Computed values

compound; space group; system; method; result
Ru3Pd3Al4Ga2; C2/m; -; PBEsol; "DOS near EF (about ±0.4 eV) 0.248 states/eV per atom; mixing energy relative to RuPdGa2 and RuPdAl2 in the P4/mmm structure -0.046 meV/atom"
La3Pt9ZnB2; P-3m1; N_B, 1 in every 4 substituted; r2SCAN+SOC; DOS near EF (about ±0.4 eV) 0.247 states/eV per atom
TaVFe; Imma; -; r2SCAN+rVV10; DOS near EF (about ±0.4 eV) 1.046 states/eV per atom
Hf2S; P6_3/mmc; -; LDA; DOS near EF (about ±0.4 eV) 0.474 states/eV per atom
Ti5As2S; Pbam; -; LAK; DOS near EF (about ±0.4 eV) 0.647 states/eV per atom
Zr4Zn3Al; P4/mmm; neutral Al-on-Zn antisite (site 1 of 2), 32-atom cell; HSE06; DOS near EF (about ±0.4 eV) 0.536 states/eV per atom
CaHgGe; P4/nmm; -; r2SCAN; DOS near EF (about ±0.4 eV) 0.257 states/eV per atom
YAuGa6; P4/mmm; neutral C_i, 32-atom supercell; r2SCAN; DOS near EF (about ±0.4 eV) 0.310 states/eV per atom